Simulation summary

According to Boltzmann equation in r²SCAN, with Tl's mass set to 85.5, Ti2Tl2O5 [C2/m, no. 12] (temperature: 300, mass of: Tl, mass: 85.5) has a r²SCAN BTE mode-averaged phonon linewidth normalized by frequency at room temperature with mass substitution on one element of 10.98 %. At the r²SCAN+U level, BaMnAs2O8 [C2/m, no. 12] shows a maximum local moment m_max of 2.57 μ_B, a saturation magnetization of 0.00 T and a FM stabilisation energy against the most favourable competing order of -6 meV per magnetic atom. At the Boltzmann equation in the hybrid HSE06 level, hexagonal Li2O2 [P63/mmc] (temperature: 300) shows an average lattice thermal conductivity at room temperature from the Boltzmann transport equation (HSE06) of 4.97 W/(m·K), a smallest principal value of the HSE06 BTE lattice thermal conductivity tensor at room temperature of 4.41 W/(m·K), a ratio of κL along the most conductive direction to that along the least conductive at room temperature (Boltzmann transport, HSE06) of 1.19, a mean relative phonon linewidth at room temperature (BTE, HSE06) of 5.28 % and an off-diagonal share of the lattice thermal conductivity at room temperature in an HSE06 BTE calculation of 12.56 %. At the r²SCAN level, UMgPb2O6 [P2_1/c, no. 14] shows a cell volume per atom of 14.1 A^3/atom.